Al3Ga5N4P4 in P1 | HSE | calculated E$_{g}$ 1.2 eV
CuBiSF$_{2}$(100) in Cmcm, orthorhombic, film 5.8 angstroms in thickness | r²SCAN | CBM depth below vacuum 3.9 eV
MgZn$_{3}$SeTe$_{3}$ in Cm, monoclinic, neutral magnesium-on-zinc antisite defect (next to 1 Se and 3 Te), 32-atom supercell | r²SCAN | calculated widest DOS gap near the Fermi level E$_{F}$ 1.561 eV | calculated HOMO-LUMO energy gap ΔE$_{HL}$ 1.561 eV
VO$_{2}$(100) in Cmcm, orthorhombic, film 8.4 angstroms in thickness | HSE | magnetic moment per atom 0.3 μB/atom
Sc$_{4}$IrCu$_{2}$In in R-3m, rhombohedral | r²SCAN | D(E) averaged from about 0.2 eV below to about 0.2 eV above E$_{F}$ 0.579 states/eV per atom
Co3Zn2Ge2 in R-3m | GGA-PBEsol | average volume per atom 12 Å3/atom
Au$_{4}$CuGa, (010) film, ~11 Å slab cut parallel to {001} of the tetragonal parent structure, with Ag occupying the outermost Au sites | HSE | calculated E$_{g}$ 0.0 eV
RuCo2Ni in R3m, (11-20) surface, 7.6 Å film | GGA-PBEsol | E$_{vac}$ − E$_{F}$ 4.5 eV
GaAl$_{2}$P$_{2}$Sb in Cm, monoclinic | GGA-PBEsol | polycrystalline transverse sound velocity 3.293 km/s | Debye temperature derived from elastic moduli 384.1 K
NaSr$_{4}$B$_{3}$N$_{6}$ in Im-3m, cubic, neutral boron self-interstitial, 28-atom supercell | r²SCAN+D3(BJ)-ATM | net magnetic moment of the simulation cell (spin only) 1 μB | maximum local spin moment 0.082 μB
Ru$_{2}$PtAl$_{3}$ in Cmmm, orthorhombic, cadmium replacing aluminum (14-fold site), 1 of 12 replaced | GAM | D(E) averaged from about 0.4 eV below to about 0.4 eV above E$_{F}$ 0.508 states/eV per atom
SnSi$_{3}$ in P3m1, trigonal, neutral silicon self-interstitial, 48-atom supercell | r²SCAN | D(E) averaged from about 0.4 eV below to about 0.4 eV above E$_{F}$ 0.097 states/eV per atom